DFT results

1. MnFe5Co6 in C2/m, Cu substituting for Co (next to 6 Fe and 2 Mn), 1 in 12: r2SCAN meta-GGA density of states within about 0.4 eV of the Fermi level 0.316 states/eV per atom, spin polarisation near the Fermi level -12.53 %, net spin moment of the cell 55.52 μB, largest spin moment on one atom 3.465 μB